{"formula": "BiSbSe2Te", "case": "sheet, +2% biaxial strain in its plane", "xc": "r2SCAN", "wavenumber of the lowest-lying optical phonon at the Brillouin zone centre (negative if imaginary) [cm^-1]": 36.29}
{"formula": "In2SeS", "sg": "R3m", "case": "-1.5% uniaxial deformation along [0001]", "xc": "LDA", "wavenumber of the lowest-lying optical phonon at the Brillouin zone centre (negative if imaginary) [cm^-1]": 43.46}